Computed values

WC predicts that Ti8Al (I4/mmm) has a DOS near EF (about ±0.4 eV) of 1.371 states/eV per atom.
MVS gives a (100)-oriented surface of stishovite (SiO2) (d_slab = 8.4 Å) an ionization potential of 9.3 eV. When SiO2 (amorphous) is measured, the ionisation energy is 9.4 eV.
r2SCAN+rVV10 predicts that a Ta atom occupying a Sn lattice site in HfSnPt2Se8 (P-1) (1/4 substitution) has a DOS near EF (about ±0.4 eV) of 0.174 states/eV per atom.
PBEsol gives a (10-10)-oriented surface of hexagonal ZrO (d_slab = 16.7 Å) an E_vac − EF of 3.6 eV.